First-principles data

Calculations on a β-Mg2Si(110)/rhombohedral KPrO2(10-14) heterostructure with r2SCAN+rVV10 with HSE06 band edges (remark: 4f levels left out) yield a valence band lineup (film measured from the substrate) of 3.36 eV and a conduction band lineup (film measured from the substrate) of -1.13 eV.

Calculations on cubic YB12(110) on a cubic AlP(110) substrate with r2SCAN+rVV10 yield a minimum atom–atom distance between film and substrate of 1.94 Å and an interface dipole potential step ΔV of -0.943 eV.

Calculations on P63/mmc Ti(0001) on R-3m B6P(0001) with r2SCAN+rVV10 (remark: this method failed a lab check: work of separation) yield a work of interfacial separation of 5.51 J m-2.

Calculations on cubic NaCl(100) on a cubic PbSe(100) substrate with r2SCAN+rVV10 yield a work of interfacial separation of 0.265 J m-2, a minimum atom–atom distance between film and substrate of 3.21 Å and an interface dipole potential step ΔV of -0.260 eV.

With r2SCAN with HSE06 band edges, we obtain for a-HfSiO4 with a Ca3Pt metal gate (remark: a learned potential made the glass; doubtful) a Schottky barrier height for holes of 5.05 eV.

With r2SCAN+rVV10, we obtain for I41/amd MoB(001) on Fm-3m SrS(100) (remark: this method failed a lab check: work of separation) a work of interfacial separation of 1.15 J m-2.

Calculations on a-Nb2O5 on a GaN substrate with r2SCAN with hybrid band edges (remark: a learned potential made the glass) yield a valence band offset (VBO, hole barrier) of 1.39 eV.

With HSE, we obtain for Mg2Zn2InNS4 (Pca21) (carriers: electrons) a m_e* (HSE06, lightest direction) of 0.18 m₀, an assured HSE06 electron DOS effective mass of 0.36 m₀, an n-type Fermi surface complexity factor N_v*K* from HSE06 of 1.3, an assured Fermi surface complexity factor for electrons from HSE06 of 1.3, a smallest HSE06 direct gap between the first and second conduction bands near the band edge of 1.78 eV and a minimum direct CB1–CB2 splitting near the CBM (HSE06, up to 5 eV) of 1.78 eV.

With r2SCAN with HSE06 band edges, we obtain for the Cu/BP(110) metal-semiconductor junction (remark: this method failed a lab check: a barrier's change between two contacts on one III–V crystal; this method failed a lab check: a barrier's change between two nitrides or other such compounds on Si or Ge) a Schottky barrier height for electrons of 1.26 eV and a Schottky barrier height for holes of 0.685 eV.

Calculations on orthorhombic YGe(010) on a cubic K2O(111) substrate with r2SCAN+rVV10 yield a minimum atom–atom distance between film and substrate of 2.02 Å and an interface dipole potential step ΔV of 2.37 eV.

With r2SCAN+rVV10, we obtain for tetragonal Cu2HgSiTe4(110) on a hexagonal MoSe2(0001) substrate a work of interfacial separation of 0.236 J m-2, a minimum atom–atom distance between film and substrate of 2.44 Å and an interface dipole potential step ΔV of 0.430 eV.

With r²SCAN, we obtain for a Be8Zn2Li3B3O16(010) slab (Pc, no. 7) a specific surface energy of 0.99 J m-2.

With r2SCAN+rVV10, we obtain for the ZrSiSe/single-layer antimonene contact an energy per unit area to separate the interface into unrelaxed slabs of 0.291 J m-2, an equilibrium interlayer distance d_eq of 3.24 Å, a work function Φ of the contact of 4.92 eV and a vacuum level shift on adding the 2D layer of -0.0388 eV.

With r2SCAN+rVV10 with HSE06 band edges, we obtain for a wolframite-type NiWO4(010)/monoclinic MgWO4(010) heterostructure a valence band lineup (film measured from the substrate) of 0.866 eV and a conduction band lineup (film measured from the substrate) of -0.0609 eV.

Calculations on the hexagonal WN(10-10)/cubic CaS(100) interface, lattice match 2 with r2SCAN+rVV10 with HSE06 band edges (remark: this method failed a lab check: a barrier's change between two metals on one substrate) yield a Schottky barrier height for electrons of 2.96 eV and a Schottky barrier height for holes of 0.437 eV.

With r2SCAN+rVV10 with HSE06 band edges, we obtain for an orthorhombic ZnCl2(010)/tetragonal K2HgO2(001) heterostructure a valence band lineup (film measured from the substrate) of -4.54 eV and a conduction band lineup (film measured from the substrate) of -2.26 eV.

With r2SCAN+rVV10 with HSE06 band edges, we obtain for Fm-3m CaS(100) on F-43m GaP(100), fit 2 a valence band lineup (film measured from the substrate) of -1.31 eV and a conduction band lineup (film measured from the substrate) of -0.132 eV.

With r2SCAN+rVV10 with HSE06 band edges, we obtain for a cubic NaBr(100)/rhombohedral Cs2O(10-14) heterostructure, lattice match 2 a valence band lineup (film measured from the substrate) of -1.73 eV and a conduction band lineup (film measured from the substrate) of 1.34 eV.

Calculations on Pna21 ZnSiN2(010) on Pna21 MgSiN2(010) with r2SCAN+rVV10 with HSE06 band edges yield a valence band lineup (film measured from the substrate) of 0.233 eV and a conduction band lineup (film measured from the substrate) of -0.476 eV.

With r2SCAN+rVV10, we obtain for Ti6Sc5B10C6 (P3m1, no. 156) a K_0 of 224 GPa.

With r2SCAN+rVV10, we obtain for cubic ZrN(100) on an α-GaF3(11-20) substrate a minimum atom–atom distance between film and substrate of 2.15 Å and an interface dipole potential step ΔV of -3.77 eV.

With r2SCAN+rVV10, we obtain for scheelite-type CaWO4(112) on a triclinic Ca2V2O7(101) substrate a work of interfacial separation of 0.703 J m-2, a minimum atom–atom distance between film and substrate of 2.34 Å and an interface dipole potential step ΔV of 0.771 eV.

With r2SCAN with HSE06 band edges, we obtain for Pt on Ga2AsSb(110) (remark: this method failed a lab check: a barrier's change between two contacts on one III–V crystal; this method failed a lab check: a barrier's change between two nitrides or other such compounds on Si or Ge) a Schottky barrier height for electrons of 0.165 eV and a Schottky barrier height for holes of 0.247 eV.

With r2SCAN+rVV10 with HSE06 band edges, we obtain for a quartz-type AlAsO4(0001)/trigonal AlPO4(0001) heterostructure a valence band lineup (film measured from the substrate) of -0.337 eV and a conduction band lineup (film measured from the substrate) of -1.95 eV.

With r2SCAN+rVV10 with HSE06 band edges, we obtain for Pm-3m BaZrO3(100) on P4/nmm ThOTe(001) a valence band lineup (film measured from the substrate) of -0.569 eV and a conduction band lineup (film measured from the substrate) of 3.57 eV.

Calculations on anti-ThCr2Si2-type La2BiO2(103) on a perovskite KTaO3(110) substrate with r2SCAN+rVV10 (remark: this method failed a lab check: work of separation) yield a work of interfacial separation of 1.27 J m-2.

With r2SCAN+rVV10, we obtain for W(110) on Mo2N(100) (anti-anatase structure) a work of separation (WoS) of 4.57 J m-2, a work of adhesion W_ad (at most 2γ_metal) of 4.57 J m-2, a Young's contact angle of 80.2 deg and an interlayer distance at the interface of 2.27 Å.

With r2SCAN+rVV10, we obtain for F-43m AlAs(110) on P-4m2 Ga2AsP(100) [zincblende (110)] a work of interfacial separation of 2.04 J m-2, a minimum atom–atom distance between film and substrate of 2.37 Å and an interface dipole potential step ΔV of -0.106 eV.

Calculations on face-centered cubic Ag(111) on a monoclinic B4C(010) substrate with r2SCAN+rVV10 yield a minimum atom–atom distance between film and substrate of 2.18 Å.

With r2SCAN+rVV10, we obtain for hexagonal Mo2GaC(10-10) on a cubic HfN(100) substrate a work of interfacial separation of 2.71 J m-2, a minimum atom–atom distance between film and substrate of 2.15 Å and a work function difference (film minus the substrate) of 2.07 eV.

Calculations on R-3m Sb(0001) on Fm-3m CdF2(111) with r2SCAN+rVV10 with HSE06 band edges (remark: this method failed a lab check: a barrier's change between two metals on one substrate) yield a Schottky barrier height for electrons of 0.642 eV and a Schottky barrier height for holes of 4.58 eV.

Calculations on Fm-3m Ir2P(111) on Fm-3m CaF2(111) with r2SCAN+rVV10 yield a minimum atom–atom distance between film and substrate of 2.53 Å and an interface dipole potential step ΔV of 1.11 eV.